Calculated properties

Formula  Symmetry  Theory  Mean distance d_avg of the 4 nearest atoms from the Sr site [Å]
SrOBr  C2/m  HSE06+D3  2.592